Computed values

Formula  Symmetry  Functional  Result
Zr₄HfC₂N₃  Cm  PET-MAD-S 1.6 (machine-learned potential)  VRH shear modulus G 156.1 GPa; VRH Young's modulus 376.6 GPa
GaAuScY  F-43m  PET-OMat-S (machine-learned potential)  VRH shear modulus G 14.27 GPa; VRH Young's modulus 40.38 GPa; elastic stiffness coefficient c11 102.6 GPa; elastic stiffness coefficient c12 67.27 GPa; elastic stiffness coefficient c44 12.38 GPa; isotropic Poisson ratio (VRH) 0.415
CuAu-type In₀.₅Ga₀.₅P  -  GFN1-xTB (tight binding)  VRH shear modulus G 32.32 GPa; VRH Young's modulus 84.38 GPa; elastic stiffness coefficient c11 120.8 GPa; elastic stiffness coefficient c12 38.45 GPa; elastic stiffness coefficient c13 57.20 GPa; elastic stiffness coefficient c33 102.8 GPa
Hf₄C₃N  Pm-3m  PET-OMat-S (machine-learned potential)  VRH shear modulus G 183.8 GPa; VRH Young's modulus 441.5 GPa; elastic stiffness coefficient c11 523.2 GPa; elastic stiffness coefficient c12 107.5 GPa; elastic stiffness coefficient c44 169.3 GPa